Simulation summary

With PBE+D3(BJ), we obtain for Al$_2$NP (R3m) (biaxially strained by -0.75% in the (0001) plane) a volume of 14.7 Å³ per atom. With r²SCAN, we obtain for In$_2$PAs (P$\bar{4}$m2) (shear strain of +6.75% between the [001] and [100] directions) a lowest optical phonon at the zone centre (negative if imaginary) of 60.83 cm⁻¹. Calculations on InAlPSb (Pmm2) (+1.5% uniaxial strain along [100]) with optB88-vdW yield a volume of 28.6 Å³ per atom. With r²SCAN, we obtain for HfZr2TiO8 (C222) a lattice constant a of 5.574 Å, a lattice constant b of 10.42 Å, a lattice constant c of 5.580 Å, a density of 5.502 g/cm³, a mean distance to the nearest neighbour of 2.012 Å and a shortest distance from Hf to its first shell of neighbours of 2.070 Å.